Simulation summary

[r2SCAN+D3(BJ)-ATM] SrMg4La intermetallic in F-43m, cubic: DOS near E_F (about ±0.4 eV) = 0.756 states/eV per atom
[r2SCAN+SOC] Sc5Ga3 intermetallic in C2/m, monoclinic, Hf atom occupying a Sc lattice site (Hf_Sc) (site 3 of 4), 1 in 20: DOS near E_F (about ±0.4 eV) = 0.794 states/eV per atom
[DFT-PBEsol] YScAgCu intermetallic in P4mm, tetragonal: min. optical phonon freq. at Γ (imag. as negative) = 99.18 cm⁻¹
[DFT-PBEsol] Sc2IrAl intermetallic in P4/mmm, tetragonal, (110) surface plane, 11.6 Å film: surface energy γ = 1.55 J m⁻²
[rev-vdW-DF2] SrPb2O2BrCl in P-1: formation energy per atom = -1.82 eV/atom
[r2SCAN+SOC] calcium lanthanum yttrium telluride Ca4LaY3Te8 in R-3m, rhombohedral, Br atom occupying a Te lattice site (Br_Te) (next to 3 Ca, 1 La and 2 Y), 1 in 16: DOS near E_F (about ±0.4 eV) = 0.449 states/eV per atom
[HSE12] AuZn2Ga in P4/mmm, (110) surface, 12.3 Å film: DOS near E_F (about ±0.2 eV) = 0.200 states/eV per atom
[r2SCAN+SOC] ZnMoO4 in C2/m, neutral Kr interstitial, 24-atom cell, from the pure elements: defect formation enthalpy ΔH_f = 2.60 eV
[DFT-r2SCAN] L21 Pd2SnTi, Ag atom occupying a Pd lattice site (Ag_Pd), 1 in 16: DOS near E_F (about ±0.4 eV) = 0.579 states/eV per atom
[r2SCAN+SOC] SrIr2In2 in I4/mmm (remark: doubtful: it includes the strain energy of another functional's geometry): formation energy per atom = -0.41 eV/atom
[DFT-HSE06] NbIr3 in P63/mmc, (0001) surface, 8.9 Å film (remark: doubtful: it includes the strain energy of another functional's geometry): surface energy γ = 2.99 J m⁻²
[DFT-PBEsol] HfTi2C2N in I4mm: formation energy per atom = -1.24 eV/atom
[DFT (LDA)] Nb6WMo5 intermetallic in Immm, orthorhombic, (001) surface plane, 13.6 Å film (remark: doubtful: it includes the strain energy of another functional's geometry): surface energy γ = 3.09 J m⁻²
[r2SCAN+rVV10] GeNi3Pd3Si5 in P4mm, tetragonal: DOS near E_F (about ±0.4 eV) = 0.284 states/eV per atom
[DFT-r2SCAN] calcium gold phosphide CaAuP in P6_3/mmc, hexagonal, (11-20) surface plane, 6.3 Å film: valence band maximum below the vacuum level = 4.34 eV
[DFT-r2SCAN] Sr3LaPt8 in Cm, neutral La-on-Sr antisite (next to 1 La, 12 Pt and 3 Sr), 36-atom cell, from the pure elements: defect formation enthalpy ΔH_f = -0.65 eV
[DFT-PBEsol] Ba2MnO6Po in Fm-3m, cubic, neutral Po-site vacancy (V_Po), 40-atom cell (remark: not the ground state): theoretical largest gap near E_F = 0.709 eV, theoretical energy separation between the highest filled and lowest empty states = 0.000 eV
[DFT-r2SCAN] AsGe3La8Te4 in R-3m, rhombohedral, neutral Ge-site vacancy (V_Ge), 32-atom cell: DOS near E_F (about ±0.4 eV) = 0.378 states/eV per atom
[SevenNet-0 (machine-learned potential)] PdAu5Cu4 intermetallic in Cmmm, orthorhombic: VRH shear modulus G = 24.02 GPa, Hill-averaged Young's modulus = 68.28 GPa, highest phonon frequency at q = 0 for the cell used in the calculation = 181.5 cm⁻¹, ν_H = 0.421, longitudinal sound speed in the polycrystalline material = 3.485 km/s, polycrystalline transverse sound velocity = 1.285 km/s
[HSEsol] PtAg intermetallic in R-3m, rhombohedral, (10-11) surface plane, 4.8 Å film: theoretical energy band gap = 0.00 eV
[SevenNet-0 (machine-learned potential)] GeInO3 in P-31m, trigonal: bulk modulus B_0 = 82 GPa
[DFT-r2SCAN] gold tin phosphide AuSn5P4 in I4/mmm, tetragonal, (100) surface plane, 7.8 Å film: theoretical energy band gap = 0.00 eV
[PBEsol+DMFT] ScTi5Co6 intermetallic in Immm, orthorhombic: theoretical energy band gap = 0.00 eV
[DFT-r2SCAN] Sc2Ni3Zn intermetallic in P6_3/mmc, hexagonal, Ti atom occupying a Sc lattice site (Ti_Sc), 1 in 12: DOS near E_F (about ±0.4 eV) = 0.654 states/eV per atom
[DFT-r2SCAN] Co3PdNi2 in P-6m2: DOS near E_F (about ±0.2 eV) = 0.946 states/eV per atom, spin polarization ratio near the Fermi energy = -70.86 %, maximum local spin moment = 2.045 μ_B
[DFT-HSE06] barium tantalum nitride Ba2TaN3 in C2/c, monoclinic, (001) surface plane, 19.7 Å film: mean nearest-neighbour (NN) spacing = 2.186 Å, z_max − z_min of the slab's atomic positions = 18.21 Å, shortest interatomic distance = 1.875 Å
[AM05] palladium nickel germanide PdNiGe in P4/nmm, tetragonal, In atom occupying a Pd lattice site (In_Pd), 12.5% In: DOS near E_F (about ±0.4 eV) = 0.400 states/eV per atom
[optB88-vdW] ZrCu7Al5 intermetallic in Cm, monoclinic, neutral Cu-site vacancy (V_Cu) (site 2 of 3), 26-atom cell: DOS near E_F (about ±0.4 eV) = 0.343 states/eV per atom
[DFT (LDA)] PtNiCuAl3 intermetallic in P3m1, trigonal: DOS near E_F (about ±0.4 eV) = 0.272 states/eV per atom
[PET-OMAD-S (machine-learned potential)] ZrPtCuAl intermetallic in F-43m, cubic: min. optical phonon freq. at Γ (imag. as negative) = 74.18 cm⁻¹
[MACE-MPA-0 (machine-learned potential)] CdO in Pm-3n: formation energy per atom = -1.10 eV/atom [lab value: CdO (cubic, Fm-3m): formation enthalpy = -258.4 kJ/mol (298 K)]
[DFT-HSE06] Au5Ag3In6Sn2 in Pmm2: DOS near E_F (about ±0.4 eV) = 0.282 states/eV per atom